r2SCAN+rVV10 gives NH4AmHP3O10 in P-1 a Bader volume averaged over N sites of 15.0 Å³, a Bader volume averaged over H sites of 2.4 Å³, a Bader volume averaged over Am sites of 16.9 Å³, a Bader volume averaged over P sites of 2.9 Å³ and a Bader volume averaged over O sites of 15.9 Å³.

DFT (r2SCAN) predicts that Ga2Rh5Ca2Si in P4/mbm has a Vzz(Ca) of 3.97 ×10²¹ V/m², a Ca-site field-gradient asymmetry parameter of 0.85, a Ca quadrupolar coupling magnitude of 3.92 MHz, a highest-frequency Ca NQR line of 0.774 MHz, a Vzz(Ga) of 1.58 ×10²¹ V/m² and a Ga-site field-gradient asymmetry parameter of 0.66.

DFT (r2SCAN) predicts that MgGa6Al3 in P21/m has an average partial charge on magnesium by Bader partitioning of 1.54 e, an average partial charge on gallium by Bader partitioning of -0.55 e and an average partial charge on aluminum by Bader partitioning of 0.58 e.

r2SCAN shifted to the HSE06 gap gives HfRb2H6 in Ama2 a RI (long-wavelength limit) of 1.88, an electronic dielectric constant of 3.54, a n(589 nm) of 1.94, a double refraction at long wavelengths of 0.075, a birefringence at 589 nm of 0.088 and an Abbe number of 23.

DFT (r2SCAN) gives Pd5SiSb in P4/mmm a Pd–Si nearest-neighbor distance of 2.44 Å and a Pd–Sb nearest-neighbor distance of 2.81 Å.

DFT (r2SCAN) predicts that AuPd4Ti in Cmme has a Ti 3d partial density of states at the Fermi level per eV per Ti atom of 1.17, a Pd 4d partial density of states at the Fermi level per eV per Pd atom of 0.41 and an Au 5d partial density of states at the Fermi level per eV per Au atom of 0.16.

DFT (r2SCAN) gives V3FeS6 in P6322 an average partial charge on iron by Bader partitioning of 1.12 e, an average partial charge on vanadium by Bader partitioning of 1.45 e and an average partial charge on sulfur by Bader partitioning of -0.91 e.

DFT (r2SCAN) predicts that ZnNi3Zr3 in Cmcm has a n(Zr 4d) per atom summed over filled states of 3.2, an occupied Zr 4d band centre relative to EF of -2.16 eV, a n(Ni 3d) per atom summed over filled states of 8.8, an occupied Ni 3d band centre relative to EF of -2.44 eV, a n(Zn 3d) per atom summed over filled states of 9.9 and an occupied Zn 3d band centre relative to EF of -7.41 eV.

DFT (r2SCAN) predicts that Ga2CuIr2 in P4/mbm has an Ir–Ga nearest-neighbor distance of 2.48 Å and an Ir–Cu nearest-neighbor distance of 2.68 Å.

r2SCAN+rVV10 gives CrBi2Se4Cl in C2/m a mh* at 12° from [101] of 0.42 m_0, a b-axis hole mass mh,b of 0.65 m_0 and a mh* at 8° from [10−1] of 1.7 m_0.

DFT (r2SCAN) gives BiNdO4 in P2/c a Bi–O nearest-neighbor distance of 2.03 Å and a Nd–O nearest-neighbor distance of 2.39 Å.

r2SCAN+U predicts that Mn2YBaO5 in P4/nmm has a spectral position of the reflectivity minimum of 700 nm and a reflectance at the dip of 9 %.

r2SCAN+rVV10 predicts that C4H4N2 in Pna21 has a splitting of the top two valence bands of 0.00 eV.

DFT (r2SCAN) gives CuNi2 in Immm an optical dielectric constant (real part, 633 nm) of -14 and an imaginary part of the dielectric constant at a wavelength of 633 nm of 20.

DFT (r2SCAN) gives Nb2P in Pnma a n(Nb 4d) per atom summed over filled states of 4.4, an occupied Nb 4d band centre relative to EF of -2.95 eV, a n(P 3p) per atom summed over filled states of 3.5 and an occupied P 3p band centre relative to EF of -5.17 eV.

DFT (r2SCAN) gives Bi6ZnO4(AsO4)4 in P1 a Vzz(Zn) of 8.25 ×10²¹ V/m², a Zn-site field-gradient asymmetry parameter of 0.88, a Zn quadrupolar coupling magnitude of 24.3 MHz and a highest-frequency Zn NQR line of 6.56 MHz.